PBEsol predicts that the band of the Si-H stretch of SiH bonded to three Si (one mode per cell) at the reacting site before the step Si-H* + HfCl4 → Si-Cl* + HfHCl3 on Si(100)-(2×1), with one H on each dimer atom (1.2 nm² cell) (remark: not checked against measurements) has an IR intensity per cell with the field normal to the surface of 13 km/mol.
transition-state theory on ωB97M-V//r²SCAN+rVV10 predicts that the reaction O-H* + HfCp(NMe2)3 → O-Hf(C5H5)(NMe2)2* + HNMe2 (HfCp(NMe2)3 = (cyclopentadienyl)tris(dimethylamido)hafnium) at a full inhibitor layer of bis(dimethylamino)dimethylsilane (bound by SiMe2(NMe2)2 + H* → SiC4H12N* + C2H7N; 2.1 per nm²) on amorphous SiO2 with 4.1 OH per nm² (1.45 nm² cell, gas at 10 Pa) (remark: not checked against measurements; an unconfirmed saddle; one patch of a glass that a learned potential made; the slab has a lower form; with estimated vibrations) has an Arrhenius activation energy E_a with the adsorbed state as initial state, T = 250 °C of 0.52 eV, a log10[k(250 °C)/s⁻¹] for the adsorbed precursor state reacting of 4.8 and a log10 of the reaction probability per impingement at T = 250 °C of -6.4.
r²SCAN with semicore states predicts that an O atom (bonded to 1 In, 1 Ga and 1 Zn at 1.87 to 2.05 Å) in amorphous InGaZnO4 (cooled at 270 K/ps) (defect-free, quenched sample 7) (remark: such values missed their lab check; a learned potential made the glass) has a nuclear quadrupole coupling constant C_Q of ¹⁷O of 5.46 MHz.
RPBE//rev-vdW-DF2 gives CH4/C49-TiSi2(021) (Si-terminated, a < c < b) (remark: the same calculation in rev-vdW-DF2 missed its lab check) a chemisorption or physisorption energy (negative if bound) of 0.05 eV.
HISS predicts that DB_Si (Ge2O back-bond configuration) near the Si0.75Ge0.25(001)/SiO2/HfO2 interface (Si0.75Ge0.25 at the in-plane lattice constant of Si) (0.4 Å into the Si0.75Ge0.25 from interface 4, lower (001) face of Si0.75Ge0.25 against SiO2) (remark: one site in one model; shallow levels aren't counted) has a most stable defect charge state with the Fermi energy at the valence-band maximum of Si0.75Ge0.25 of 1 e and a favored charge state under n-type-limit conditions, E_F = E_C of Si0.75Ge0.25 of -1 e.
r2SCAN predicts that monoclinic (P21/c) ZrO2 with La on 6.25% of the cation sites, compensating vacancies on 1.56% of the O sites and uncompensated vacancies on 3.12% of the O sites (stress-free, one quasi-random Zr30La2O61 cell) (remark: not checked against measurements) has a mean static relative permittivity at constant strain of 21.5, an average high-frequency dielectric constant ε_∞ of 5.47, a smallest principal value of ε_r^S (static) of 17.8, a second-largest principal static permittivity at constant strain of 22.4 and a largest principal static dielectric constant at fixed strain of 24.4.
HISS predicts that the vacancy–germanium complex (V_N–Ge_Si) in beta-Si3N4 (N site with 3 Si ligands, mean bond length 1.74 Å, net spin moment 0 μB when the charge is +1 and 1 μB when it is 0, metastable geometry at charge 0) (remark: such values missed their lab check) has a lattice relaxation energy in charge state +1, starting from the relaxed structure of charge state 0 of 0.90 eV, a Huang–Rhys factor in charge state +1, starting from the geometry of charge state 0 of 20, a 1D effective phonon energy ħΩ, charge +1, +1/0 CCD of 38 meV, a lattice relaxation energy in charge state 0, starting from the relaxed structure of charge state +1 of 0.90 eV, a Huang–Rhys factor in charge state 0, starting from the geometry of charge state +1 of 20 and a 1D effective phonon energy ħΩ, charge 0, +1/0 CCD of 38 meV.
r²SCAN+rVV10 predicts that an antiparallel bilayer of PtSe2 on SnS2 in AbC AcB stacking (sites lettered from the bottom, anions in capitals, strained to a common lattice) (remark: not checked against measurements) has a VB maximum at 0.16 of the Γ-to-M segment (upper vacuum level set to zero) of -5.927 eV, a VBM weight on layer 1 from the bottom of 0.00 %, a VBM weight on layer 2 from the bottom of 100 %, a conduction band minimum at M relative to the top vacuum level of -5.149 eV, a CBM weight on layer 1 from the bottom of 95 % and a CBM weight on layer 2 from the bottom of 5 %.
r2SCAN gives interstitial gallium (Ga_i) diffusion in sapphire (Al2O3) (path: the lowest for long-range travel, charge +1) (remark: not checked against measurements) a migration energy ΔE_m of 1.84 eV.
r²SCAN molecular dynamics gives one impact of a neutral 25 eV Ar atom on pristine (-111) facet of m-HfO2 (incident along the normal, aimed at a point 0.1 Å from the middle of the widest gap between the top atoms, on a line that passes 0.30 Å from O 2.0 Å below the top and 1.78 Å from Hf 1.5 Å below the top, slab at 0 K, depths below the host's highest atom, negative above it) (remark: one trajectory, not a mean) a projectile KE after 1.2 fs of 25.04 eV, a projectile KE after 7.1 fs of 24.99 eV, a projectile KE after 13 fs of 24.61 eV, a projectile KE after 19 fs of 23.23 eV, a projectile KE after 25.4 fs of 18.82 eV and a projectile KE after 33.2 fs of 6.98 eV.
detailed balance with unit sticking on RPBE//rev-vdW-DF2 predicts that CH3CCH adsorbed on the Ru(0001) surface (remark: the same calculation in rev-vdW-DF2 missed its lab check on binding energies) has a log10 of the thermal desorption rate constant k_des in s⁻¹ at 200 °C of -5.0, a log10 of the thermal desorption rate constant k_des in s⁻¹ at 300 °C of -1.2 and a log10 of the thermal desorption rate constant k_des in s⁻¹ at 400 °C of 1.5.
harmonic transition-state theory on optB88-vdW//rev-vdW-DF2 gives the reaction Al(dmap)I2* → AlI2* + dmap* on Al/Ni-terminated NiAl(110) (dmap: 1-dimethylamino-2-propoxide) (remark: the same calculation in rev-vdW-DF2 missed its lab check on barriers; the barrier may be far too high, as the path may not begin at the reactant's lowest pose; DFT didn't follow the whole path) a log10 k_b (s⁻¹ per site, unit coverages) at 300 °C of 8.4 and a reactive sticking coefficient at 300 °C (log10) of 0.0.
DD-r²SCAN predicts that a chromium-for-silicon substitution in 4H-SiC (P63mc, hexagonal) (at the k site of Si, total magnetic moment 2 μ_B for q = 0 and 3 μ_B for q = -1) (remark: such barriers missed their lab check, and real ones can be far lower) has a Marcus barrier for conduction-band electron capture by the 0 charge state of 0.22 eV.
r²SCAN+rVV10 gives the etch step *SnF + HCl(g) → *SnF-Cl + H (on 1 F) (HCl splitting its H-Cl bond) on fluorinated (110) surface of rutile SnO2 carrying 4.7 F/nm² in terminal positions and 4.7 F/nm² in bridging positions (1.29 nm² surface cell) (remark: not checked against measurements; sensitive to the slab's thickness) a barrier height measured from the adsorbed state of 1.09 eV and a relative energy of the transition state, with the separated reactants as zero of 0.75 eV.
r²SCAN-D4//rev-vdW-DF2 gives solid C4H11ClSi (SMILES C[Si](C)(C)CCl) (molecular crystal, space group Pna21, 4 formula units per primitive cell) (remark: the same calculation in rev-vdW-DF2 missed its lab check on differences between like compounds; melting and decomposition are ignored) a common logarithm of the equilibrium vapor pressure in Pa at -75 °C of 1.5, a common logarithm of the equilibrium vapor pressure in Pa at -25 °C of 4.1, a common logarithm of the equilibrium vapor pressure in Pa at 25 °C of 5.9 and a temperature at which the vapour pressure of the solid reaches 1 Torr of 208 K.
optB88-vdW//rev-vdW-DF2 gives the reaction MoO2Cl2* → MoOCl2* + O* on Mo(110) precovered with 7.1 NH per nm² (1.12 nm² cell) (remark: the same calculation in rev-vdW-DF2 missed its lab check on clean surfaces' barriers; the layer has a lower arrangement that the search missed; the layer rearranges into a higher form than its reference, and a lower one may exist; the search may have missed a lower arrangement of the layer) a transition-state level on the energy profile, with the gas-phase reactant as zero of -3.91 eV and a transition-state energy relative to that on the clean surface, both referenced to the gas phase of 0.80 eV.
r²SCAN+rVV10//rev-vdW-DF2 predicts that SiH3SiH2SiH2* → SiH2SiH2* + SiH3* on Co/Si-terminated CoSi(100) (remark: the same calculation in rev-vdW-DF2 missed its lab check; an adsorbate has partly split; the slab's lower magnetic state isn't used) has an activation energy (E_a) relative to the adsorbed reactant state of 0.47 eV.
r²SCAN molecular dynamics gives one impact of a neutral 6.8 eV Xe atom on clean (111)-oriented platinum surface (polar angle of incidence 45°, impact parameters of 0.89 Å and 1.11 Å with respect to two first-layer Pt atoms, surface temperature 0 K) (remark: not checked against measurements; one trajectory, not a mean) a number of substrate bonds left broken of 0.00.
transition-state theory on ωB97M(2)//PBE0-D3(BJ) gives the gas-phase reaction InMe3 + H2S → InMe2(SH) + CH4 (remark: not checked against measurements; the barrier from the reactants' complex may be much higher) a log10 of the effective first-order rate constant in s⁻¹ for 100 Pa of coreactant at 200 °C of -2.5, a log10 of the effective first-order rate constant in s⁻¹ for 100 Pa of coreactant at 300 °C of -1.6 and a log10 of the effective first-order rate constant in s⁻¹ for 100 Pa of coreactant at 400 °C of -1.0.
r2SCAN predicts that an O atom (bonded to 1 In and 2 Ga at 1.85 to 2.14 Å) (the higher in coupling of 2 such) in amorphous indium gallium zinc oxide with an atomic ratio of In:Ga:Zn = 2:3:1 (quenched structure 2, no defects) (remark: such values missed their lab check; a learned potential made the glass) has a nuclear quadrupole coupling constant C_Q of ¹⁷O of 5.99 MHz and a quadrupolar asymmetry of 0.47.
r²SCAN+rVV10 gives the etch step (*Ge)(*Si)SiCl2 + H(g) → (*Ge)SiHCl2 + *Si• (H• breaking the Si-Si back bond; once the site has reacted with 1 Cl2) on Cl-terminated Si0.5Ge0.5(100)-(2×1) surface with one Cl per dimer atom (1.22 nm² surface cell) (remark: not checked against measurements; includes the strain of a crowded layer; one random arrangement of the alloy) a product energy relative to the isolated reactants, at the most favourable site found of -2.15 eV.
HSE06 (relaxed in HSE06) + transition-state theory with r²SCAN prefactors predicts that V_O in a-In2O3 (sample-averaged) (remark: a learned potential made the glass; not checked against measurements) has an activation energy of the defect's diffusivity at charge +2, 100 to 400 °C of 1.13 eV.
PBEsol on rescaled r²SCAN geometries gives a self-supporting film (orientation (001), thickness 0.6 nm) of PtSi (Pnma, orthorhombic) (atomic layers: 8, termination: Si on Pt (both faces), unrelaxed first interlayer spacing: 0.66 Å, temperature: 300 K, current direction: [010]) (remark: not checked against measurements) a Sharvin conductance per unit width with E_F shifted by -0.2 eV of 7.45 G₀/nm, a Sharvin conductance per unit width with E_F shifted by -0.1 eV of 6.97 G₀/nm, a Sharvin conductance per unit width with E_F shifted by +0.1 eV of 6.74 G₀/nm and a Sharvin conductance per unit width with E_F shifted by +0.2 eV of 6.39 G₀/nm.
RPBE on r²SCAN geometries gives Al on Mo's site in MoC (P-6m2) (rich limits set by the pure elements or spontaneous vacancies, ignoring other compounds) (remark: not checked against measurements) a dissolution energy of Al from bulk Al (Mo-rich) of 2.73 eV and a dissolution energy of Al from bulk Al (C-rich) of 2.36 eV.
r²SCAN ΔSCF on r²SCAN+rVV10 geometries predicts that a Ga atom (in C2H6Ga; bonded to 2 C, and to 2 O of the surface) of reacted GaMe3 (split into C2H6Ga (on O) and CH3 (on Zn)) on hydroxyl-covered wurtzite-type ZnO(0001) bearing 5.6 bridge-bonded OH groups per square nanometer (adsorbate coverage of 0.92 per nm²) (remark: its lab check passed, but had no case like this; the slab has an unscreened polarization field; the slab's own field lowers the top's lines by roughly 0.2 eV against the substrate's; its calibration, in a metal, may not carry over; other products may be lower) has a BE(Ga 2p3/2) relative to E_vac of the surface prior to adsorption (single-line experimental calibration) of 1120.38 eV.